Simulation summary

[LAK on r2SCAN geometries] amorphous In-Ga-Zn-O (In:Ga:Zn = 3:1:2), O atom (bonded to 3 In and 1 Zn; 2.88 Å from the defect) at interstitial H (charge -1; as H on metal; nearest metals Zn at 1.7 Å, In at 1.9 Å, In at 2.2 Å, In at 2.8 Å and In at 3.2 Å) (remark: such values missed their lab check; a learned potential made the glass; usually not the lowest form at this charge): quadrupole coupling C_Q of ¹⁷O = -3.56 MHz
[HSE06 on r2SCAN geometries] amorphous Ga-Zn mixed oxide with a molar Ga-to-Zn ratio of 2:1, Ga atom (bonded to 4 O; 3.08 Å from the defect) at an O vacancy (charge 0; the missing O was bonded to 2 Ga and 1 Zn; nearest metals Zn at 1.5 Å, Ga at 1.6 Å, Ga at 1.8 Å, Ga at 3.1 Å and Ga at 3.3 Å) (remark: such values missed their lab check; a learned potential made the glass): quadrupole coupling C_Q of ⁷¹Ga = -23.5 MHz
[HSE06] amorphous SiO₂ with an orthorhombic Hf₀.₅Zr₀.₅O₂(100) overlayer, Zr atom (bonded to 1 H at 2.00 Å and 6 O at 2.05 to 2.21 Å; bonded to the added H; 1.6 Å into the orthorhombic Hf0.5Zr0.5O2 from the interface) at an O vacancy with added H (charge +1; 0.8 Å into the orthorhombic Hf0.5Zr0.5O2 from the interface) in a stack (remark: one small model of the interface; the alloy is an ordered stand-in): intrinsic-atomic-orbital (IAO) charge of Zr (ground state) = 1.55 e
[r2SCAN+rVV10] clean Cu(111), surface Cu atom (bonded to 9 Cu, and to N of the adsorbate; 0.1 Å above the adsorbate-free surface's top heavy atom) beside intact adsorbed SiH3(NEt2), adsorbate coverage of 1.14 per nm²: shortest bond length Cu-Cu = 2.49 Å, longest bond length Cu-Cu = 2.63 Å, bond length Cu-N (to the adsorbate) = 2.22 Å
[r2SCAN] cubic gallium(III) phosphide, substitutional indium impurity at the gallium site, defect charge of 0: Bader charge of P (mean over 4 atoms 2.5 Å from the defect's centre) = -0.83 e, Bader charge of Ga (mean over 12 atoms 3.9 Å from the defect's centre) = 0.80 e
[r2SCAN on HSE06 geometries] o-hafnium dioxide (Pca2₁, orthorhombic), substitutional aluminum impurity at the hafnium site neighboring a substitutional nitrogen impurity at the oxygen site, charge -1, spin 1/2, on the O site with 3 Hf at a mean 2.10 Å, about C1 symmetry, nucleus: O with 3 Hf at 2.02 to 2.16 Å, 2.69 Å from the atom with the most spin (remark: the electron may be partly the host's own; in a test radical the isotropic part was over 25% off the all-electron value): isotropic ¹⁷O hyperfine coupling a = -17.2 MHz, axial ¹⁷O hyperfine coupling b (A∥ = a + 2b) = -7.81 MHz
[HISS] zinc-blende indium(III) phosphide, substitutional osmium impurity at the indium site, total magnetic moment 0 μB for q = +1 and 1 μB for q = 0 (remark: such values missed their lab check): relaxation energy (charge +1, from the geometry of charge 0) = 0.21 eV, Huang Rhys factor (charge +1, from the geometry of charge 0) = 12, effective phonon energy (charge +1, along the +1/0 configuration coordinate) = 16 meV, relaxation energy (charge 0, from the geometry of charge +1) = 0.21 eV, Huang Rhys factor (charge 0, from the geometry of charge +1) = 12, effective phonon energy (charge 0, along the +1/0 configuration coordinate) = 16 meV
[ωB97M-V//ωB97X-D3(BJ)] gas-phase abstraction Rh(acac)3 + CH3 → Rh(CH3C(O)CHC(CH2)O)(acac)2 + CH4, acac: acetylacetonate: Eckart tunneling factor at the highest transition state (100 °C) = 8.4, Eckart tunneling factor at the highest transition state (200 °C) = 3.5, Eckart tunneling factor at the highest transition state (300 °C) = 2.3, Eckart tunneling factor at the highest transition state (400 °C) = 1.8
[PBEsol on HSE06 geometries] hafnium zirconate (Pc, monoclinic), substitutional fluorine impurity at the oxygen site neighboring a substitutional scandium impurity at the hafnium site, polar orthorhombic phase, Hf and Zr in alternate (001) planes, charge +1, spin 1/2, on the O site with 2 Hf and 1 Zr at a mean 2.11 Å, about C1 symmetry, nucleus: Zr with 7 O at 2.09 to 2.24 Å, 2.16 Å from the atom with the most spin (remark: a lower, rearranged state exists; the isotropic part is numerically unsure by about 3 MHz; the isotropic part lacks core polarization): isotropic ⁹¹Zr hyperfine coupling a = 8.24 MHz
[RPBE//rev-vdW-DF2] Si₂H₆* → 2 SiH₃* reaction on silicon-terminated NbSi₂(10-12) carrying a 3.9 nm⁻² N(CH₃)₂ precoverage, slab area 1.53 × 10⁻¹⁴ cm² per cell (remark: not checked against measurements; the layer rearranges into a higher form than its reference, and a lower one may exist; an adsorbed state may be short-lived): reaction energy (each species adsorbed separately) = -0.26 eV
[r2SCAN ΔSCF on r2SCAN+rVV10 geometries] bare β-Si3N4(0001), C atom (bonded to H, O and 2 C) of intact adsorbed AlMe2(OiPr), coverage 0.67 per nm² (remark: its lab check passed, but had no case like this; the surface is metastable, as it has a lower form; at best metastable, as a reacted form is lower): core-level C 1s binding energy (from the vacuum level of the adsorbate-free surface, calibrated to one measured line) = 292.79 eV
[RPBE at r2SCAN's lattice] A-type lanthanum(III) oxide, substitutional silicon impurity at the lanthanum site neighboring a vacant oxygen site, charge +2, at a 6-fold site of O, C1 but nearly Cs symmetry, local vibrational mode: the highest of 4 (remark: its lab check passed, but had no case like this): harmonic wavenumber = 826 cm-1
[LAK on r2SCAN geometries] amorphous Ga-Zn mixed oxide with a molar Ga-to-Zn ratio of 1:5, Zn atom (bonded to 3 O; to 4 O without the defect; 2.68 Å from the defect) at an O vacancy holding two H (charge +2; as one H on metal and a hydroxyl; the missing O was bonded to 4 Zn; nearest metals Zn at 1.9 Å, Zn at 2.0 Å, Zn at 2.4 Å, Zn at 2.7 Å and Zn at 3.5 Å) (remark: such values missed their lab check; a learned potential made the glass): quadrupole coupling C_Q of ⁶⁷Zn = 50.7 MHz
[G0W0@ωB97X-D3(BJ)//ωB97X-D3(BJ)] gaseous IrI4, name: iridium tetraiodide (remark: not checked against measurements): binding energy of occupied level 19 (counted from the highest, with levels of like energy grouped) = 21.1 eV, binding energy of occupied level 20 (counted from the highest, with levels of like energy grouped) = 21.3 eV, binding energy of occupied level 21 (counted from the highest, with levels of like energy grouped) = 21.8 eV
[a mean-field microkinetic model on r2SCAN+rVV10//rev-vdW-DF2 (worse than guessing on published processes)] thermal ALD of Ni2Al3 on Al-terminated Ni2Al3(10-11) from NiCp(NO), then Al(N(CH3)2)3, then H2, doses: 10 Pa for 2 s then 100 Pa for 10 s then 100 Pa for 10 s, with 5 s purges (remark: this model missed its lab check; growth from the precursor alone may be false; the model has no sink for the precursor's carbon, so any that stays limits growth; saturation is unsure, as dense layers rebuild the surface; no growth of Ni2Al3, with solid C favoured; that may be false, as this functional puts deposition too far uphill): net Al growth per cycle (300 °C) = 0.00 atoms/nm², net Ni growth per cycle (300 °C) = 0.00 atoms/nm², net Al growth per cycle (400 °C) = 0.00 atoms/nm², net Ni growth per cycle (400 °C) = 0.00 atoms/nm²
[rev-vdW-DF2] a 6-layer stack of WS2 in AbA BcB AbA BcB CaC BcB stacking, sites lettered from the bottom, anions in capitals (remark: not checked against measurements): valence band maximum relative to the vacuum above = -5.341 eV, conduction band minimum relative to the vacuum above = -4.299 eV
[DD-r2SCAN] rhombohedral LaAlO3 (R-3c), N on O's site next to N on O's site, in its lowest form at each charge (remark: rough, as the host's stress is far from linear; not checked against measurements): relaxation volume (charge +3, Fermi level at the valence band top) = 14.4 Å³, relaxation volume (charge +3, Fermi level at the conduction band bottom) = 10.4 Å³
[transition-state theory with Eckart tunneling on ωB97M-V//ωB97X-D3(BJ)] reaction of Si(NH₂)₃(OCH₃) with NH₃ to form Si(NH₂)₄ and CH₃OH in the gas phase (remark: this method missed its lab check on rates): log10 of the rate constant in cm³ molecule⁻¹ s⁻¹ (100 °C, high-pressure limit) = -30.6, log10 of the rate constant in cm³ molecule⁻¹ s⁻¹ (200 °C, high-pressure limit) = -27.2, log10 of the rate constant in cm³ molecule⁻¹ s⁻¹ (300 °C, high-pressure limit) = -25.0, log10 of the rate constant in cm³ molecule⁻¹ s⁻¹ (400 °C, high-pressure limit) = -23.3
[TASK] substitutional Cu on an In site near the amorphous HfO₂/amorphous In₃GaZn₂O₈ interface, site in the amorphous In₃GaZn₂O₈ film, 0.6 Å off interface 2, CN = 6 (O) (remark: one site in one model; includes a wider rearrangement of the stack; involves a charge at which the stack's own anions bond to each other; not converged with the cell's size; a broken-symmetry spin state): effective correlation energy U (charge +1) = -1.12 eV
[PBEsol] SiO₂(101) (α-cristobalite, 4.9 single silanols/nm²), band of the N-H stretch of NH bonded to C and Hf (one mode per cell) at the reacting site after the step O-HfCl3* + MeNH2 → O-HfCl2(NHMe)* + HCl (earlier: HfCl4 binds at O-H and loses Cl as HCl), computational cell 1.6 nm² in area (remark: not checked against measurements; another conformer than in r2SCAN+rVV10; the product may have lower forms): infrared intensity (per cell, field normal to the surface) = 5.4 km/mol
[HSE06 on r2SCAN geometries] ZnO (space group P63mc) doped with 2.6×10²¹ cm⁻³ Bi (6.25% of the Zn sublattice), neutral dopants arranged periodically, fixed undoped r2SCAN cell, without spin-orbit interaction (remark: not checked against measurements): shift of the valence band edge on doping (aligned at the host's cores) = 0.006 eV, spectral weight kept by the valence band edge = 80 %, share of the valence band edge on Bi = 0.1 %, shift of the conduction band edge on doping (aligned at the host's cores) = 0.451 eV, spectral weight kept by the conduction band edge = 63 %, share of the conduction band edge on Bi = 9.8 %
[HSE06 on r2SCAN geometries] amorphous In-Ga-Zn oxide (In:Ga:Zn = 1:3:6), In atom (neighbours O at 2.05, 2.08, 2.16, 2.22 and 2.22 Å; nearest metal Zn at 2.97 Å; 2.37 Å from the defect) at an O vacancy (charge +2; the missing O was bonded to 1 In and 3 Zn; nearest metals Zn at 2.2 Å, Zn at 2.2 Å, Zn at 2.3 Å, In at 2.4 Å and Zn at 3.0 Å) (remark: such values missed their lab check, which had only other elements; a learned potential made the glass; includes a lasting rearrangement of the glass): quadrupole coupling C_Q of ¹¹⁵In = -289 MHz, field-gradient asymmetry η = 0.49
[HSE06 on r2SCAN geometries] In₂O₃ (cubic, Ia-3) with 4.17% S occupancy of the O sublattice (1.9×10²¹ cm⁻³), neutral dopants arranged periodically, fixed undoped r2SCAN cell, without spin-orbit interaction (remark: not checked against measurements): calculated mean energy of the impurity band in the gap (above the valence band edge) = 0.27 eV, calculated bottom of the impurity band in the gap (above the valence band edge) = 0.01 eV, calculated top of the impurity band in the gap (above the valence band edge) = 0.52 eV, filling of the impurity band in the gap = 100 %, share on S of the impurity band in the gap = 25 %, share on S's neighbors of the impurity band in the gap = 8 %
[LDA] polar o-Hf₀.₇₅Zr₀.₂₅O₂ with 12.5% of the cations replaced by La and 3.12% of the O sites left vacant as compensation, zero stress, single Hf₂₁Zr₇La₄O₆₂ SQS cell, homogeneous polarization switching with polar and spacer layers interchanged (remark: not checked against measurements): switching barrier = 96.0 meV per formula unit, energy of the reversed state relative to the start, with the dopants left in place = 89.8 meV per formula unit, spontaneous polarization (half the charge switched along c) = 42.2 μC/cm²